Computed values

SrAu3Ag2 in P6/mmm
functional: r²SCAN
resistivity from phonons at 300 K (in the basal plane): 21.45 μΩ cm
resistivity from phonons at 300 K (along c): 9.156 μΩ cm
electron-phonon coupling constant λ: 0.470
electrons' mean free path at 300 K: 9.573 nm

Y3O in P6322, hexagonal
functional: r²SCAN
resistivity from phonons at 300 K (in the basal plane): 175.4 μΩ cm
resistivity from phonons at 300 K (along c): 52.23 μΩ cm
electron-phonon coupling constant λ: 0.672
electrons' mean free path at 300 K: 1.685 nm

Sc3CoAl3Sn2 in P-62m, hexagonal, on the lattice of Sc3CoAl3Ge2
functional: r²SCAN
resistivity from phonons at 300 K (in the basal plane): 22.72 μΩ cm
resistivity from phonons at 300 K (along c): 22.43 μΩ cm
electron-phonon coupling constant λ: 0.179
electrons' mean free path at 300 K: 11.75 nm

RhIr2Al4 in R-3m, rhombohedral, on the lattice of RhCo2Al4
functional: r²SCAN
resistivity from phonons at 300 K (in the basal plane): 8.265 μΩ cm
resistivity from phonons at 300 K (along c): 19.58 μΩ cm
electron-phonon coupling constant λ: 0.393
electrons' mean free path at 300 K: 12.42 nm